Q: What does HISS give for a neutral Cu vacancy (V_Cu) (site 2 of 2) in copper aluminum sulfide (Cu₃AlS₄) in I-42m (40 atoms/cell)?
A: The density of states within about 0.4 eV of the Fermi level is 0.528 states/eV per atom.

Q: What does DFT-r2SCAN give for a Sc-for-W substitution (Sc_W) in inverse trirutile V₂WO₆ (1 out of 4)?
A: The substitution energy is -3.51 eV.

Task: estimate the MACE-MPA-0 (machine-learned potential) result for the (1 1 0) facet of TaMn₄Al₃ intermetallic in P4/mmm (film thickness 6.3 Å).
Answer: surface energy 1.87 J/m2

Q: What does DFT-r2SCAN give for the (1 1 0) facet of HfCoNiIn intermetallic in F-43m (film thickness 4.4 Å)?
A: The density of states within about 0.2 eV of the Fermi level is 0.677 states/eV per atom, the spin polarisation near the Fermi level is -14.81 % and the largest spin moment on one atom is 1.339 μB.

Task: estimate the OFR2 result for a Ti-for-Nb substitution (Ti_Nb) (3-fold site) in niobium nitride (NbN) in P-62m (1 out of 18).
Answer: density of states within about 0.4 eV of the Fermi level 0.112 states/eV per atom

Task: estimate the DFT-HSE06 result for the (100) surface of La3AuAg3 in Imm2 (9.3 Å film).
Answer: work function 3.06 eV

Q: What does PET-MAD-S 1.6 (machine-learned potential) give for a neutral Ag vacancy (V_Ag) in Mg₄PdAg₂Sn intermetallic in R-3m (32-atom supercell, elemental reference states)?
A: The formation energy is 0.44 eV.

Task: estimate the DFT-r2SCAN result for Zn substituting for Al (site 1 of 2) in HfZrPd2Cu2Al2 in P-4m2 (1 in 8).
Answer: lattice constant a 4.451 Å, lattice constant c 6.316 Å, mean distance from the doped site to its 8 nearest neighbours 2.743 Å and change in volume per atom -0.173 %

Q: What does r2SCAN+rVV10 give for Mo₂SSe₂Te in Cm (remark: doubtful: it includes the strain energy of another functional's geometry)?
A: The formation energy is -0.69 eV/atom.

Q: What does PBEsol+DMFT give for a Pt-for-Rh substitution (Pt_Rh) in CrRh₂Sn intermetallic in P4/mmm (1 out of 16)?
A: The largest lasting moment of a d shell in the paramagnet is 3.794 μB and the largest instantaneous moment of a d shell is 3.973 μB.

Task: estimate the DFT-r2SCAN result for Cs2KMoBr4Cl2 in I4/mmm.
Answer: calculated band gap 2.33 eV

Task: estimate the r2SCAN0 result for a neutral Pb vacancy (V_Pb) in copper lead fluoride (CuPbF₆) in P-1 (32 atoms/cell) (remark: doubtful).
Answer: calculated widest gap near the Fermi level 2.708 eV

Task: estimate the DFT-HSE06 result for the (1 0 0) facet of lithium iron oxide (LiFeO₃) in Pnna (film thickness 9.5 Å) (remark: not the ground state).
Answer: electron affinity 6.87 eV

Q: What does DFT-HSE06 give for the (11-20) facet of titanium iron antimonide (Ti₂Fe₃Sb₂) in R3m (film thickness 4.2 Å)?
A: The electron affinity is 3.77 eV.

Q: What does DFT-HSE06 give for the (1 0 0) facet of Ta₅Pt intermetallic in C2/m (film thickness 19.3 Å)?
A: The calculated band gap is 0.00 eV.

Task: estimate the DFT-HSE06 result for BaNi2SnSb in P4/nmm.
Answer: density of states within about 0.4 eV of the Fermi level 0.457 states/eV per atom

Q: What does SevenNet-0 (machine-learned potential) give for ZrAuCu₃Ni intermetallic in R3m?
A: The bulk modulus is 146 GPa.

Q: What does DFT (LDA) give for Pd6AlIn in Fm-3m?
A: The density of states within about 0.4 eV of the Fermi level is 0.775 states/eV per atom.

Q: What does HSEsol give for the (1 0 0) facet of Fe₂PdNi intermetallic in I4/mmm (film thickness 3.6 Å)?
A: The calculated band gap is 0.00 eV.

Task: estimate the DFT-r2SCAN result for the (100) surface of CaLa2O2 in I4/mmm (8.2 Å film).
Answer: surface energy 0.60 J/m2

Q: What does DFT (LDA) give for the (001) surface of SrSnF6 in Fm-3m (8.7 Å film) (remark: doubtful: it includes the strain energy of another functional's geometry)?
A: The surface energy is 0.33 J/m2.

Task: estimate the HISS result for V₁₂Al₃Sn intermetallic in Fm-3.
Answer: density of states within about 0.4 eV of the Fermi level 0.765 states/eV per atom

Q: What does evGW0@PBEsol give for a Ti-for-Zr substitution (Ti_Zr) (site 2 of 2) in ZrCaGeO₅ in P-1 (1 out of 4)?
A: The calculated widest gap near the Fermi level is 6.361 eV and the calculated gap between filled and empty levels is 6.361 eV.

Q: What does r2SCAN+SOC give for S substituting for P (site 2 of 4) in InGa3P3As in Cm (1 in 12)?
A: The calculated widest gap near the Fermi level is 1.300 eV and the calculated gap between filled and empty levels is 0.000 eV.

Q: What does r2SCAN+SOC give for an Au-for-Pt substitution (Au_Pt) (site 2 of 3) in V₄MoPt₅ intermetallic in P4/mmm (10% Au doping)?
A: The density of states within about 0.4 eV of the Fermi level is 0.759 states/eV per atom.

Q: What does SG4 give for the (001) surface of CaMgS2 in Cmcm (10.9 Å film)?
A: The ionization energy is 5.02 eV.

Q: What does DFT-r2SCAN give for the (0 0 1) facet of Au₆Ag₅In intermetallic in Immm (film thickness 18.2 Å)?
A: The surface energy is 1.06 J/m2.

Task: estimate the DFT-PBEsol result for a N-for-O substitution (N_O) (site 2 of 4) in strontium calcium uranium oxide (SrCaU₂O₈) in P2/m (1 out of 16).
Answer: net spin moment of the cell 1 μB and largest spin moment on one atom 0.580 μB

Q: What does DFT-r2SCAN give for a S-for-N substitution (S_N) (site 1 of 2) in In₃N₂As in P3m1 (1 out of 8)?
A: The lattice constant a is 3.835 Å, the lattice constant c is 9.568 Å, the mean distance from the doped site to its 4 nearest neighbours is 2.599 Å and the change in volume per atom is 5.365 %.

Task: estimate the HISS result for the (1 1 0) facet of manganese gallium boride (MnGaB) in Cmmm (film thickness 11.1 Å).
Answer: calculated band gap 0.00 eV

Task: estimate the DFT-r2SCAN result for scandium platinum selenide (Sc₂Pt₂Se₇) in Fd-3m.
Answer: density 6.998 g/cm³, mean distance to the nearest neighbour 2.558 Å, lattice constant a 12.52 Å and mean distance from Pt to its 6 nearest neighbours 2.500 Å

Task: estimate the DFT-PBEsol result for the (0 1 0) facet of scandium zirconium oxide (Sc₂Zr₂O₇) in C2/m (film thickness 13.3 Å).
Answer: ionization energy 6.78 eV